Simulation summary

DFT (PBEsol) gives the Cl_S defect (site 1 of 5) in Cd4Hg2S5Se in Cm, monoclinic (1 in 15) a unit-cell parameter a of 15.47 Å, a unit-cell parameter b of 4.193 Å, a unit cell dimension c of 9.949 Å, an average distance from the impurity site to the 4 nearest atoms of 2.827 Å and a relative change in volume per atom of 1.867 %.
r²SCAN+D3(BJ) gives ordered Cs0.5K0.5F in P4/mmm, tetragonal an electron effective mass of 0.49 m₀.
HSE06 hybrid DFT gives CdZnO2 in R3m a calculated VBM–CBM gap of 1.4 eV.
PBE+D3(BJ) gives a sheet of GeAsSe in Pnna (3 layers) an average nearest-neighbor distance of 2.413 Å, a z_max − z_min of the atomic positions of 15.02 Å and an average interlayer spacing of 5.810 Å.
DFT (PBEsol) predicts that the (0001) surface plane of ilmenite lithium niobate (9.4 Å film) has an ionization potential (IP) of 6.8 eV.
DFT (PBE) predicts that the (100) surface plane of PbMgO2 in P4/nmm, tetragonal (4.8 Å film) has an average nearest-neighbor distance of 2.057 Å, a film thickness (nucleus to nucleus) of 3.461 Å and a shortest interatomic distance d_min of 1.859 Å.
DFT (PBE) predicts that the (110) surface plane of TiRu2Al in P4/mmm, tetragonal (4.3 Å film) has a calculated VBM–CBM gap of 0.0 eV.
DFT-LDA gives the neutral V_C defect in TaNbCN in R3m, rhombohedral (28-atom cell, from the pure elements) an E_form of 1.0 eV.
DFT-LDA gives the (11-20) surface plane of ordered Ga0.5Al0.5N in R3m, rhombohedral (9.5 Å film) (remark: doubtful: it includes the strain energy of another functional's geometry) a surface formation energy of 2.4 J m-2.
DFT (PBE) predicts that In3Al3SbP2As3 in P31m has a hole effective mass (harmonic mean over directions) of 0.141 m₀, a GH of 31.03 GPa, an isotropic Young's modulus in the Voigt–Reuss–Hill (VRH) scheme of 79.03 GPa, a maximum phonon frequency at Γ (simulation cell) of 375.9 1/cm, a ΔE_mix vs. P3m1 InAlPAs and P3m1 InAlSbAs of -7.927 meV per atom and a Hill-averaged Poisson ratio of 0.274.
DFT (PBEsol) predicts that Ga substituting for Ge (site 2 of 5) in Ge5Si3 in P3m1 (20% Ga) has a unit-cell parameter a of 3.904 Å, a unit cell dimension c of 13.14 Å, an average distance from the impurity site to the 4 nearest atoms of 2.455 Å and a relative change in volume per atom of 0.226 %.
SevenNet-0 (machine-learned potential) gives NbMo in Cmmm, orthorhombic an atomic volume of 17 Å3/atom.
DFT-LDA predicts that the (001) surface plane of FeSi-type RhSn (5.1 Å film) has an average nearest-neighbor distance of 2.604 Å, a film thickness (nucleus to nucleus) of 3.430 Å and a shortest interatomic distance d_min of 2.565 Å.
DFT (PBE) predicts that a 2D sheet of In2Te3 (indium(III) telluride) (remark: doubtful) has a density of electronic states g(E) within roughly 0.4 eV on either side of the Fermi level of 0.387 states/eV per atom.
r²SCAN+D3(BJ) predicts that the Ge_Al defect in BAlN2 in P-4m2, tetragonal (under -1% of biaxial strain in the (001) plane (on the ordered crystal's own axes), 1 in 8) (remark: doubtful: it includes the strain energy of another functional's geometry) has an energy of substitution of 5.2 eV.
DFT (PBEsol) gives ordered TiPtGe0.5Si0.5 in P-4m2, tetragonal (under -0.75% of biaxial strain in the (001) plane) a unit-cell parameter a of 4.124 Å and a unit cell dimension c of 5.941 Å.